{"formula": "Si on C's site near the interface of nitrided SiO2 on the polar faces of 4H-SiC", "case": "3.1 Å into the 4H-SiC from interface 2, the C face, (000-1), of 4H-SiC against nitrided SiO2, at a site bonded to 4 Si", "xc": "HISS", "remark": "one site in one model; not converged with the cell's size; the same calculation in HSE06 missed its lab check", "transition level above valence band of 4H-SiC (+1/0) [eV]": 0.70}